DFT results

Formula  Space group  Case  Theory  Remark  Result
B1 PbS  -  Ru atom occupying a Pb lattice site  r2SCAN+rVV10  the spin is unsure  on-site magnetic moment of Ru in the +1 charge state, integrated over the PAW sphere 0.72 Bohr magnetons
tetragonal ordered Mg₀.₅Zn₀.₅Se  P4̄m2, #115  Ru at an interstitial site, alloy with an ordered atomic arrangement  r2SCAN+rVV10  the spin is unsure; a lower state may be missing  on-site magnetic moment of Ru in the -1 charge state, integrated over the PAW sphere 0.89 Bohr magnetons